Calculated properties

Crystal	Functional	Remark	Static dielectric constant
amorphous zinc gallium germanium oxide (Zn₀.₄₂Ga₀.₂₉Ge₀.₂₉O₁.₄₃₅)	r2SCAN meta-GGA	a learned potential made the glass	11.0
amorphous silicon potassium germanium oxide (Si₀.₅K₀.₃Ge₀.₂O₁.₅₅)	r2SCAN meta-GGA	a learned potential made the glass	5.50
amorphous Si₂₆.₅Al₁₁.₄O₄₅.₉N₁₆.₁	r2SCAN meta-GGA	a learned potential made the glass	6.17
amorphous Si₂₈.₉Al₅.₉O₆₁.₉N₃.₃	r2SCAN meta-GGA	a learned potential made the glass	4.99
amorphous Se-Sb (37 at.% Sb, balance Se)	r2SCAN meta-GGA	a learned potential made the glass	24.7
amorphous Te-Ge-Si-Ga (31 at.% Ge, 19 at.% Si and 14 at.% Ga, balance Te)	r2SCAN meta-GGA	a learned potential made the glass	18.8
amorphous S-Ge-Te-As (25 at.% Ge, 25 at.% Te and 5 at.% As, balance S)	r2SCAN meta-GGA	a learned potential made the glass	10.5
amorphous (Zr₀.₇₅Ti₀.₂₅)O₂	r2SCAN meta-GGA	a learned potential made the glass	25.9
amorphous Zn56Ge24W20 oxide	r2SCAN meta-GGA	a learned potential made the glass	12.5
amorphous Zn52In28W20 oxide	r2SCAN meta-GGA	a learned potential made the glass	15.3
amorphous zinc silicon tungsten indium oxide (Zn₀.₃₉Si₀.₃W₀.₂In₀.₁₁O₁.₇₅₅)	r2SCAN meta-GGA	a learned potential made the glass	8.55
amorphous zirconium zinc oxide (Zr₀.₆₄Zn₀.₃₆O₁.₆₄)	r2SCAN meta-GGA	a learned potential made the glass	21.4
amorphous La65Ta29Hf6 oxide	r2SCAN meta-GGA	a learned potential made the glass	22.9
amorphous Zr55Nb45 oxide	r2SCAN meta-GGA	a learned potential made the glass	21.9
amorphous B-C-N (35 at.% C and 10 at.% N, balance B, density 3.082 g/cm³)	r2SCAN meta-GGA	a learned potential made the glass	14.0
amorphous Ge39Si11S50	r2SCAN meta-GGA	a learned potential made the glass	12.9
amorphous Si₀.₃₁₅C₀.₃₅₂N₀.₃₃₃:H (46 at.% H, density 2.296 g/cm³)	r2SCAN meta-GGA	a learned potential made the glass	5.60
amorphous Te-Ga (19 at.% Ga, balance Te)	r2SCAN meta-GGA	a learned potential made the glass	28.7
amorphous lanthanum niobium tantalum hafnium oxide (La₀.₄₁Nb₀.₂₉Ta₀.₂₁Hf₀.₀₉O₂.₀₄₅)	r2SCAN meta-GGA	a learned potential made the glass	23.0
amorphous Zr41Si29Hf25Ti5 oxide	r2SCAN meta-GGA	a learned potential made the glass	14.3
amorphous titanium lead niobium oxide (Ti₀.₇₁Pb₀.₂Nb₀.₀₉O₁.₈₄₅)	r2SCAN meta-GGA	a learned potential made the glass	31.7
amorphous gallium silicon tungsten tin oxide (Ga₀.₃₅Si₀.₃W₀.₂Sn₀.₁₅O₂.₀₂₅)	r2SCAN meta-GGA	a learned potential made the glass	8.54
amorphous Se-Sb-Te-Ge (32 at.% Sb, 12 at.% Te and 6 at.% Ge, balance Se)	r2SCAN meta-GGA	a learned potential made the glass	27.5
amorphous Zr95Hf5 oxide	r2SCAN meta-GGA	a learned potential made the glass	23.5
amorphous Si59B24Zr17 oxide	r2SCAN meta-GGA	a learned potential made the glass	5.70
amorphous Si₃₃.₈B₅.₁Al₃.₄O₁₂.₇N₄₅	r2SCAN meta-GGA	a learned potential made the glass	7.92
amorphous Zn-In-W-O (cation ratio Zn:In:W = 79:11:10)	r2SCAN meta-GGA	a learned potential made the glass	14.3
amorphous silicon boron zinc oxide (Si₀.₆₃B₀.₂₅Zn₀.₁₂O₁.₇₅₅)	r2SCAN meta-GGA	a learned potential made the glass	4.77
amorphous hafnium niobium oxide (Hf₀.₅₃Nb₀.₄₇O₂.₂₃₅)	r2SCAN meta-GGA	a learned potential made the glass	19.8
amorphous Si75B25 oxide	r2SCAN meta-GGA	a learned potential made the glass	3.63
amorphous Hf-La-Ti-O (cation ratio Hf:La:Ti = 78:12:10)	r2SCAN meta-GGA	a learned potential made the glass	20.1
amorphous Se-Sb-As (42 at.% Sb and 11 at.% As, balance Se)	r2SCAN meta-GGA	a learned potential made the glass	27.5